Computed values

Task: estimate the r2SCAN result for B substituting for C (next to 6 Ti) in Ti3TaAl2C2 (space group P3m1) (25% B).
Answer: DOS near E_F (about ±0.4 eV) 0.437 states/eV per atom

Task: estimate the MS2 result for IrAsTe (space group P213).
Answer: strong-absorption onset (α = 10 μm⁻¹) 1.845 eV, 589 nm reflectivity 49.89 %, refractive index at 589 nm 5.611, extinction coefficient k at 589 nm 1.041, refractive index at 193 nm 1.433 and extinction coefficient k at 193 nm 2.691